{"formula": "orthorhombic NaNb2O5", "sg": "Cmcm", "xc": "r2SCAN meta-GGA", "modulus of elasticity in shear [GPa]": 48, "Young's modulus of elasticity [GPa]": 129}
{"formula": "monoclinic CaSi4O9", "sg": "P2_1", "xc": "r2SCAN meta-GGA", "modulus of elasticity in shear [GPa]": 33, "Young's modulus of elasticity [GPa]": 80}
{"formula": "hexagonal ScZr2NbN4", "sg": "P6_3/mmc", "xc": "r2SCAN meta-GGA", "modulus of elasticity in shear [GPa]": 157, "Young's modulus of elasticity [GPa]": 392}
{"formula": "trigonal Sc12Hf11WN24", "sg": "P-3m1", "xc": "r2SCAN meta-GGA", "modulus of elasticity in shear [GPa]": 182, "Young's modulus of elasticity [GPa]": 438}
{"formula": "hexagonal HfCl2", "sg": "P6_3/mmc", "xc": "r2SCAN+rVV10", "modulus of elasticity in shear [GPa]": 27, "Young's modulus of elasticity [GPa]": 68}
{"formula": "orthorhombic Gd2FeSbO7", "sg": "Imma", "xc": "r2SCAN+U", "modulus of elasticity in shear [GPa]": 98, "Young's modulus of elasticity [GPa]": 250}
{"formula": "KNa3Ba2O4", "sg": "P21/m", "xc": "r2SCAN+rVV10", "modulus of elasticity in shear [GPa]": 29, "Young's modulus of elasticity [GPa]": 73}
{"formula": "full-Heusler Ru2MnSb", "xc": "r2SCAN meta-GGA", "modulus of elasticity in shear [GPa]": 107, "Young's modulus of elasticity [GPa]": 274}
{"formula": "Ru2IrPt2Au2", "sg": "I4/mmm", "xc": "r2SCAN meta-GGA", "modulus of elasticity in shear [GPa]": 77, "Young's modulus of elasticity [GPa]": 209}
{"formula": "monoclinic La4Pt9Ga24", "sg": "C2/m", "xc": "r2SCAN meta-GGA", "modulus of elasticity in shear [GPa]": 59, "Young's modulus of elasticity [GPa]": 152}
{"formula": "orthorhombic CaCoB2", "sg": "Pnma", "xc": "r2SCAN meta-GGA", "modulus of elasticity in shear [GPa]": 86, "Young's modulus of elasticity [GPa]": 208}
{"formula": "cubic Fe3Zn", "sg": "Fm-3m", "xc": "r2SCAN meta-GGA", "modulus of elasticity in shear [GPa]": 52, "Young's modulus of elasticity [GPa]": 142}
{"formula": "triclinic MnPd15Se32", "sg": "P1", "xc": "r2SCAN+rVV10", "modulus of elasticity in shear [GPa]": 22, "Young's modulus of elasticity [GPa]": 57}
{"formula": "tetragonal ThNH", "sg": "P4/nmm", "xc": "r2SCAN meta-GGA", "modulus of elasticity in shear [GPa]": 56, "Young's modulus of elasticity [GPa]": 141}
{"formula": "Li9Ti20N30", "sg": "C2", "xc": "r2SCAN meta-GGA", "modulus of elasticity in shear [GPa]": 137, "Young's modulus of elasticity [GPa]": 332}
{"formula": "triclinic NaMg6AlGe3O13(OH)F", "sg": "P-1", "xc": "r2SCAN meta-GGA", "modulus of elasticity in shear [GPa]": 25, "Young's modulus of elasticity [GPa]": 64}
{"formula": "Sc3TiN4", "sg": "Cmmm", "xc": "r2SCAN meta-GGA", "modulus of elasticity in shear [GPa]": 183, "Young's modulus of elasticity [GPa]": 436}
{"formula": "tetragonal W9Tc11Zn3Si37", "sg": "P4", "xc": "r2SCAN meta-GGA", "modulus of elasticity in shear [GPa]": 161, "Young's modulus of elasticity [GPa]": 391}
{"formula": "Ca8Ti7TcO24", "sg": "P-1", "xc": "r2SCAN meta-GGA", "modulus of elasticity in shear [GPa]": 110, "Young's modulus of elasticity [GPa]": 277}
{"formula": "Ca7Mn16BeAs16", "sg": "Pm", "xc": "r2SCAN meta-GGA", "modulus of elasticity in shear [GPa]": 36, "Young's modulus of elasticity [GPa]": 90}
{"formula": "monoclinic Ni2Pd6Au3ZnAl6", "sg": "Cm", "xc": "r2SCAN meta-GGA", "modulus of elasticity in shear [GPa]": 45, "Young's modulus of elasticity [GPa]": 124}
{"formula": "hexagonal CsTa12Ge3C6Se6", "sg": "P-62m", "xc": "r2SCAN meta-GGA", "modulus of elasticity in shear [GPa]": 29, "Young's modulus of elasticity [GPa]": 76}
{"formula": "CaHf2N3", "sg": "P-3m1", "xc": "r2SCAN meta-GGA", "modulus of elasticity in shear [GPa]": 157, "Young's modulus of elasticity [GPa]": 377}
{"formula": "orthorhombic La4GaTe3", "sg": "Cmmm", "xc": "r2SCAN+rVV10", "modulus of elasticity in shear [GPa]": 29, "Young's modulus of elasticity [GPa]": 73}